1. diamond-cubic Ge (Fd-3m), Cd on Ge's site, at the measured lattice, charge 0, spin 1, about C3v symmetry, nucleus: Cd with 4 Ge at 2.51 to 2.57 Å, part of the defect, 2.57 Å from the atom with the most spin: HSE06 (remark: probably depends on the cell's size; sensitive to the k-mesh; rough, as it's sensitive to the k-mesh; the isotropic part lacks core polarization) smallest-magnitude eigenvalue of the ¹¹¹Cd hyperfine tensor A 73.7 MHz, cadmium-111 principal hyperfine constant of middle magnitude 73.7 MHz, ¹¹¹Cd principal hyperfine coupling of largest magnitude 148 MHz